Calculated properties

[DFT (r2SCAN)] Zr3Ni4As4 (Pm): mean Bader charge (Zr) = 1.60 e, mean Bader charge (Ni) = -0.20 e, mean Bader charge (As) = -1.00 e